Crystal & Space group & Case & Theory & Remark & Result \\
\hline
TaPt2Se3Te3 & Cm & (010) surface, 3.8 Å film & SOGGA & doubtful: it includes the strain energy of another functional's geometry & specific surface energy 0.40 J/m^2 \\
Ti5Ta & P-62m & (10-10) surface, 4.3 Å film & r2SCAN-L & doubtful: it includes the strain energy of another functional's geometry & specific surface energy 1.85 J/m^2 \\
scandium(III) telluride & Fddd & - & PET-OMAD-S (machine-learned potential) & - & E$_f$ -1.24 eV per atom \\
Sc$_8$C$_2$Bi$_3$Pb & Amm2 & - & PBEsol & doubtful: it relaxed to a cell whose proportions differ from the given one's by over 8% & mean atomic volume 21.2 A^3/atom \\
Ti$_5$Ru$_6$Al & Immm & neutral H interstitial defect (H$_{i}$), 24-atom supercell, referenced to the pure elements & r2SCAN & - & formation energy E$_f$ 0.19 eV \\
Ba$_2$SrS$_3$ & - & (100) thin film, thickness ≈ 11 Å, indexed as {110} in the underlying cubic cell & HISS & - & E$_{vac}$ − E$_{VBM}$ 4.58 eV \\
CoNiCu3 & R3m & (11-20) surface, 7.4 Å film & AM05 & - & density of electronic states g(E) within roughly 0.2 eV on either side of the Fermi level 0.914 states/eV per atom; spin polarization near E$_F$ -56.84 %; largest local magnetic moment (spin contribution) 1.822 Bohr magnetons \\
SrScIn & P4/nmm & - & PET-OMAD-S (machine-learned potential) & - & bulk modulus B$_0$ 34 GPa \\
Y$_5$Pt$_2$Ag & Fmmm & substitutional Ir impurity at the Pt site (IrPt), 1 of 8 replaced & r2SCAN & - & substitutional energy 0.58 eV \\
strontium stannate & Cmcm & - & PBEsol & - & E$_f$ -2.27 eV per atom \\
Sr$_6$PtBi$_2$ & P$\bar{6}$2m & - & PET-OMat-S (machine-learned potential) & - & Hill shear modulus 14.79 GPa; polycrystalline Young's modulus (Hill) 37.62 GPa; elastic stiffness constant C$_{11}$ 45.64 GPa; elastic stiffness constant C$_{12}$ 18.77 GPa; elastic stiffness constant C$_{13}$ 18.08 GPa; elastic stiffness constant C$_{33}$ 46.02 GPa \\
BaSr$_2$Pd (001) surface & Cmcm & film 10.4 angstroms in thickness & HSE12s & - & work function 2.47 eV \\